Simulation summary

| Formula | Case | Theory | Remark | Surface reaction energy ΔE, each adsorbate in its own cell [eV] |
|---|---|---|---|---|
| loss of one H atom from adsorbed CC(O)CCHO to the Ir(100) surface, leaving CC(O)CCO* and H* | - | RPBE//rev-vdW-DF2 | not checked against measurements | -0.08 |
| AlH₃* → AlH₂* + H* on the Al-terminated NiAl(100) surface | - | rev-vdW-DF2 | this method puts whole depositions too far uphill | -0.01 |
| reaction HI* → H* + I* on Al/Cu-terminated η2-CuAl(001) (axes b < c < a) | - | optB88-vdW//rev-vdW-DF2 | not checked against measurements | -1.85 |
| the reaction Rh(MeCp)(chd)* + O* → Rh(MeCp)* + cyclo[CH(O)CHCH2CH2CHCH]* on Rh(100) | chd: 1,3-cyclohexadiene | RPBE//rev-vdW-DF2 | this method puts whole depositions too far uphill; an adsorbed state has a lower form, perhaps behind a barrier; a ligand is bound by another atom than usual; an adsorbate's ring lies on the surface, and has nearly left its metal | -1.06 |